Calculated properties

## rutile SnO2 (P42/mnm), Sc on Sn's site, charge -1, atom: O with 2 Sn at 2.02 to 2.04 Å and 1 Sc at 2.10 Å, 2.1 Å from the defect
DFT-r2SCAN results
ground-state q_Bader(O): -1.31 e
defect-induced change in the Bader charge on oxygen: -0.02 e

## Y2O3(111) (bixbyite, clean surface), surface O atom (bonded to H and 3 Y; 0.2 Å above the adsorbate-free surface's top heavy atom) beside reacted acetic acid (split into C2H3O2 (on Y) and H (on O)), surface coverage 0.52 nm⁻²
r²SCAN on r²SCAN+rVV10 geometries results
remark: other products may be lower
Bader atomic charge q(O) in the electronic ground state: -1.42 e
q_Bader(O) with the core hole (hole charge included): -0.89 e

## ZrHfO4 (Pc), F(O), polar orthorhombic, layer-by-layer Hf/Zr ordering on (001), defect charge -1, O site (nearest neighbors: 2 Zr at 2.03–2.16 Å, 1 Hf at 2.13 Å)
DFT-r2SCAN results
q_Bader(O) for one atom 2.7 Å from the defect center: -1.32 e
O Bader charge (mean of 2 atoms, 2.8 Å from defect centre): -1.33 e
q_Bader(O) for one atom 2.9 Å from the defect center: -1.31 e
q_Bader(O) for one atom 3.0 Å from the defect center: -1.34 e
q_Bader(O) for one atom 3.1 Å from the defect center: -1.35 e
q_Bader(O) for one atom 3.2 Å from the defect center: -1.31 e

## monoclinic ZrO2, (V(Zr)–Cl(O)) defect complex, charge state -3, at the O site coordinated by 3 Zr at 2.05–2.16 Å
DFT-r2SCAN results
q_Bader(O) for one atom 2.4 Å from the defect center: -1.20 e
q_Bader(O) for one atom 2.5 Å from the defect center: -1.29 e
q_Bader(O) for one atom 2.6 Å from the defect center: -1.24 e
q_Bader(O) for one atom 2.7 Å from the defect center: -1.30 e
q_Bader(O) for one atom 2.9 Å from the defect center: -1.28 e
q_Bader(Zr) for one atom 3.0 Å from the defect center: 2.61 e

## OH-terminated α-cristobalite SiO2(101) bearing 4.9 single Si–OH groups per square nanometer, surface O atom (bonded to H and Si, and to Zr of the adsorbate; level with the adsorbate-free surface's top heavy atom) beside intact adsorbed ZrI4, surface coverage 0.61 nm⁻²
r²SCAN on r²SCAN+rVV10 geometries results
Bader atomic charge q(O) in the electronic ground state: -1.51 e
q_Bader(O) with the core hole (hole charge included): -1.09 e

## ZnGaInO4 (P2/m), (V(Zn)–Al(Zn)) defect complex, Ga and Zn ordered in rows, charge -1, atom: O with 1 Al at 1.82 Å and 2 Ga at 1.93 to 1.94 Å, 1.8 Å from the defect
DFT-r2SCAN results
ground-state q_Bader(O): -1.42 e
defect-induced change in the Bader charge on oxygen: -0.12 e

## anatase TiO2 (I41/amd), H(i), charge +1, atom: O with 1 H at 0.98 Å and 3 Ti at 2.09 to 2.18 Å, 1.0 Å from the defect
DFT-r2SCAN results
ground-state q_Bader(O): -1.32 e
defect-induced change in the Bader charge on oxygen: -0.16 e

## hydroxylated (-111) surface of monoclinic HfO2 with 2.3 terminal and 2.3 bridging OH groups per nm², surface O atom (bonded to 3 Hf, and to Hf of the adsorbate; 1.2 Å below the adsorbate-free surface's top heavy atom) beside the adsorbed product of the step O-H* + Hf(MeCp)2Me(OMe) → O-Hf(MeCp)Me(OMe)* + MeCpH, surface coverage 0.76 nm⁻²
r²SCAN on r²SCAN+rVV10 geometries results
remark: the product may have lower forms
Bader atomic charge q(O) in the electronic ground state: -1.35 e
q_Bader(O) with the core hole (hole charge included): -0.83 e

## am-Al2O3 with a surface OH concentration of 7.2 per nm², surface O atom (bonded to 3 Al; 3.0 Å below the adsorbate-free surface's top heavy atom) beside reacted SiMeCl3 (split into CH3Cl2Si (on O) and Cl (with no bond to the surface)), surface coverage 0.90 nm⁻²
r²SCAN on r²SCAN+rVV10 geometries results
remark: one small patch, and a learned potential made the glass; the surface is metastable, as it has a lower form; other products may be lower
Bader atomic charge q(O) in the electronic ground state: -1.66 e
q_Bader(O) with the core hole (hole charge included): -0.93 e

## alpha-SnO, In(Sn), charge state -1
DFT-r2SCAN results
O Bader charge (mean of 4 atoms, 2.4 Å from defect centre): -1.31 e
Sn Bader charge (mean of 8 atoms, 3.6 Å from defect centre): 1.30 e
Sn Bader charge (mean of 3 atoms, 3.8 Å from defect centre): 1.31 e

## bare, unpassivated (110) NiAl, O atom (bonded to C, and to 2 Al of the surface) of intact adsorbed acetone, surface coverage 1.08 nm⁻²
r²SCAN on r²SCAN+rVV10 geometries results
Bader atomic charge q(O) in the electronic ground state: -1.42 e
q_Bader(O) with the core hole (hole charge included): -0.89 e
Bader electron gain ΔN of the adsorbate in response to core ionization (overestimates the transferred charge): 0.51

## amorphous SiO2 between Pt(111) electrodes, O atom (bonded to 2 Si at 1.61 Å with an angle of 144°; 5.1 Å into the amorphous SiO2 from the electrode's outer plane) in a stack
DFT-r2SCAN results
remark: one small model of the interface; the stack has a lower, rebuilt form
net atomic charge of O from Bader analysis of the ground state: -1.69 e
increase in electron population on the core-hole atom from states within about 1 eV of the Fermi energy: 0.00

## w-AlN, (V(N)–O(N)) defect complex, charge 0, atom: O with 4 Al at 1.83 to 2.10 Å, part of the defect
DFT-r2SCAN results
ground-state q_Bader(O): -1.78 e

## bixbyite In2O3 (Ia-3), Si on In's site next to a vacancy of In, charge -2, on the In site with 6 O at 2.18 Å and the In site with 6 O at 2.13 to 2.23 Å
DFT-r2SCAN results
q_Bader(O) for one atom 3.2 Å from the defect center: -1.27 e
q_Bader(O) for one atom 3.3 Å from the defect center: -1.50 e
q_Bader(O) for one atom 3.7 Å from the defect center: -1.27 e
O Bader charge (mean of 2 atoms, 3.9 Å from defect centre): -1.25 e
q_Bader(In) for one atom 4.2 Å from the defect center: 1.94 e
q_Bader(In) for one atom 4.3 Å from the defect center: 1.92 e

## β-Ga2O3 (C2/m), In on Ga's site, charge 0, on the Ga site with 6 O at 1.94 to 2.07 Å
DFT-r2SCAN results
O Bader charge (mean of 3 atoms, 2.1 Å from defect centre): -1.29 e
O Bader charge (mean of 3 atoms, 2.2 Å from defect centre): -1.31 e
Ga Bader charge (mean of 2 atoms, 3.1 Å from defect centre): 2.00 e
Ga Bader charge (mean of 2 atoms, 3.2 Å from defect centre): 2.00 e
Ga Bader charge (mean of 3 atoms, 3.3 Å from defect centre): 1.91 e
q_Bader(O) for one atom 3.3 Å from the defect center: -1.30 e

## Ag (Fm-3m), O interstitial at the (111) intrinsic stacking fault
r²SCAN (VASP) results
oxygen Bader net charge at the most energetically favourable site within the fault: -1.0 e
d_min(O–Ag) at the minimum-energy site in the fault: 2.251 Å
oxygen Bader net charge away from the fault (bulk-like site): -1.0 e
shortest nearest-neighbour distance d(O–Ag) at a site remote from the fault: 2.248 Å
relaxation volume far from the fault: 13.5 Å^3